DFT results

r2SCAN+U+rVV10 gives FeSbO4 (I41md) a shear modulus μ of 103 GPa and a Young modulus of 266 GPa.